Computed values

| formula | symmetry | system | theory | remark | S (300 K, doping 1e+18 cm⁻³) [μV/K] | S (300 K, doping 1e+19 cm⁻³) [μV/K] | S (300 K, doping 1e+20 cm⁻³) [μV/K] | S (300 K, doping 1e+21 cm⁻³) [μV/K] |
|---|---|---|---|---|---|---|---|---|
| InNb3O9 | #4 | n-type carriers | HSE06 + SOC | - | -513 | -317 | -140 | -43 |
| CaLiSb | #62 | n-type carriers | r2SCAN + SOC | The undoped crystal's own electrons and holes change the coefficient by 10 μV/K or more up to 10¹⁸ per cm³ at 900 K, and the second set's often at heavier doping and lower temperature too. Those values hang on the gap, and on giving electrons and holes the same relaxation time. r2SCAN usually makes a gap too narrow. HSE06 gives these bands a gap of 1.06 eV | -531 | -336 | -160 | -47 |